- amorphous InGaZnO4, Zn atom (bonded to 4 O; 3.15 Å from the defect) at an O vacancy holding two H (charge 0; as two H on metals; the missing O was bonded to 3 In and 1 Zn; nearest metals In at 1.8 Å, Zn at 2.0 Å, In at 2.2 Å, In at 2.6 Å and Ga at 3.5 Å): LAK on r²SCAN geometries (remark: such values missed their lab check; a learned potential made the glass; includes a lasting rearrangement of the glass; the sign means little, as η is near 1) ⁶⁷Zn NQCC (C_Q) -15.5 MHz
- amorphous In-Zn oxide (In:Zn = 1:3), Zn atom (bonded to 4 O; 2.79 Å from the defect) at interstitial H (charge -1; as H on metal; nearest metals Zn at 1.7 Å, Zn at 1.7 Å, In at 2.6 Å, Zn at 2.8 Å and Zn at 3.0 Å): DFT-r2SCAN (remark: such values missed their lab check; a learned potential made the glass; usually not the lowest form at this charge; includes a lasting rearrangement of the glass) ⁶⁷Zn NQCC (C_Q) -15.7 MHz, asymmetry parameter of the nuclear quadrupole interaction 0.81
- In-Ga-Zn oxide (amorphous, 3:1:2 metal atomic ratio), Zn atom (bonded to 4 O at 1.88 to 2.05 Å), defect-free, quenched sample 2: LAK on r²SCAN geometries (remark: such values missed their lab check; a learned potential made the glass) ⁶⁷Zn NQCC (C_Q) -22.2 MHz
- In-Ga-Zn oxide (amorphous, 1:1:2 metal atomic ratio), Zn atom (bonded to 4 O; 3.39 Å from the defect) at interstitial H (charge -1; as H on metal; nearest metals Zn at 1.7 Å, In at 2.1 Å, Zn at 2.3 Å, Ga at 2.6 Å and In at 3.2 Å): HSE06 on r²SCAN geometries (remark: such values missed their lab check; a learned potential made the glass; usually not the lowest form at this charge) ⁶⁷Zn NQCC (C_Q) -8.1 MHz
- In-Ga-Zn oxide (amorphous, 1:1:4 metal atomic ratio), Zn atom (bonded to 4 O; 2.12 Å from the defect) at an O vacancy holding two H (charge 0; as two H on metals; the missing O was bonded to 4 Zn; nearest metals Zn at 1.9 Å, Zn at 2.0 Å, Zn at 2.1 Å, Zn at 2.1 Å and Zn at 3.7 Å): DFT-r2SCAN (remark: such values missed their lab check; a learned potential made the glass; includes a lasting rearrangement of the glass) ⁶⁷Zn NQCC (C_Q) 19.2 MHz, asymmetry parameter of the nuclear quadrupole interaction 0.62
- In-Ga-Zn oxide (amorphous, 1:2:1 metal atomic ratio), Zn atom (with a share of the trapped electrons; neighbours O at 1.89, 1.98 and 2.04 Å; nearest metal Ga at 2.38 Å; 3.44 Å from the defect) at an O vacancy holding one H (charge -1; as H on metal; the missing O was bonded to 1 In, 2 Ga and 1 Zn; nearest metals Zn at 1.8 Å, In at 2.2 Å, Ga at 2.4 Å, Ga at 3.1 Å and Zn at 3.4 Å): DFT-r2SCAN (remark: such values missed their lab check; a learned potential made the glass; it may ionize in a larger cell; metals trap two of the electrons, and in HSE06 such forms are almost never as stable as charge +1) ⁶⁷Zn NQCC (C_Q) 19.0 MHz, asymmetry parameter of the nuclear quadrupole interaction 0.43
- In-Ga-Zn oxide (amorphous, 1:3:6 metal atomic ratio), Zn atom (bonded to 3 O; to 4 O without the defect; 1.55 Å from the defect) at an O vacancy (charge 0; the missing O was bonded to 1 Ga and 3 Zn; nearest metals Zn at 1.5 Å, Zn at 1.6 Å, Zn at 1.9 Å, Ga at 2.6 Å and Zn at 3.1 Å): LAK on r²SCAN geometries (remark: such values missed their lab check; a learned potential made the glass; includes a lasting rearrangement of the glass) ⁶⁷Zn NQCC (C_Q) -15.9 MHz
- amorphous In-Ga-Zn oxide (In:Ga:Zn = 5:1:3), Zn atom (bonded to 4 O at 1.86 to 2.32 Å), defect-free, quenched sample 1: DFT-r2SCAN (remark: such values missed their lab check; a learned potential made the glass; the sign means little, as η is near 1) ⁶⁷Zn NQCC (C_Q) 42.4 MHz, asymmetry parameter of the nuclear quadrupole interaction 0.98
- amorphous Ga-Zn mixed oxide with a molar Ga-to-Zn ratio of 1:2, Zn atom (bonded to 4 O; 3.62 Å from the defect) at an O vacancy holding one H (charge -1; as H on metal; the missing O was bonded to 2 Ga and 1 Zn; nearest metals Ga at 1.6 Å, Ga at 1.7 Å, Zn at 2.1 Å, Zn at 2.6 Å and Zn at 3.5 Å): LAK on r²SCAN geometries (remark: such values missed their lab check; a learned potential made the glass; metals trap two of the electrons, and in HSE06 such forms are almost never as stable as charge +1) ⁶⁷Zn NQCC (C_Q) 31.5 MHz
- In-Ga-Zn oxide (amorphous, 5:1:6 metal atomic ratio), Zn atom (bonded to 4 O; 2.41 Å from the defect) at interstitial H (charge -1; as a hydroxyl; nearest metals Zn at 2.4 Å, Zn at 2.5 Å, In at 2.7 Å, Zn at 2.9 Å and Zn at 3.3 Å): DFT-r2SCAN (remark: such values missed their lab check; a learned potential made the glass; it may ionize in a larger cell; metals trap two of the electrons, and in HSE06 such forms are almost never as stable as charge +1) ⁶⁷Zn NQCC (C_Q) 18.0 MHz, asymmetry parameter of the nuclear quadrupole interaction 0.19
- amorphous In-Ga-Zn oxide (In:Ga:Zn = 2:1:1), Zn atom (neighbours O at 1.86, 1.87 and 1.89 Å; nearest metal Zn at 3.18 Å; 2.5 Å from the defect) at interstitial H (charge +1; as a hydroxyl; nearest metals Zn at 2.5 Å, In at 2.6 Å, In at 2.7 Å, In at 2.9 Å and In at 3.2 Å): DFT-r2SCAN (remark: such values missed their lab check; a learned potential made the glass) ⁶⁷Zn NQCC (C_Q) 51.3 MHz, asymmetry parameter of the nuclear quadrupole interaction 0.11
- amorphous In-Zn mixed oxide with a molar In-to-Zn ratio of 1:1, Zn atom (bonded to 4 O; 2.66 Å from the defect) at interstitial H (charge +1; as a hydroxyl; nearest metals Zn at 2.5 Å, Zn at 2.6 Å, Zn at 2.6 Å, Zn at 2.7 Å and Zn at 2.7 Å): LAK on r²SCAN geometries (remark: such values missed their lab check; a learned potential made the glass; the structure isn't a minimum in HSE06; includes a lasting rearrangement of the glass) ⁶⁷Zn NQCC (C_Q) 31.8 MHz
- amorphous In-Zn mixed oxide with a molar In-to-Zn ratio of 1:5, Zn atom (bonded to 4 O at 1.92 to 2.07 Å), defect-free, quenched sample 2: DFT-r2SCAN (remark: such values missed their lab check; a learned potential made the glass) ⁶⁷Zn NQCC (C_Q) 29.9 MHz, asymmetry parameter of the nuclear quadrupole interaction 0.78